First-principles data

PBEsol on HSE06 geometries gives a complex of a W dopant on a Hf site and an O vacancy in m-hafnium dioxide (charge 0, spin 1, on the O site with 4 Hf at a mean 2.20 Å, about C1 symmetry, nucleus: Hf with 6 O at 2.06 to 2.19 Å, 3.32 Å from the atom with the most spin) a net spin on the atom (in its Voronoi cell) of 0.018 electrons. DD-PBE0 on HSE06 geometries gives interstitial Mo in 4H-SiC [P63mc] (4H polytype, charge +2, spin 1, about Cs symmetry, nucleus: Si with 4 C at 1.86 to 1.88 Å, 3.97 Å from the atom with the most spin) (remark: the ground state is unsure) a net spin on the atom (in its Voronoi cell) of 0.010 electrons.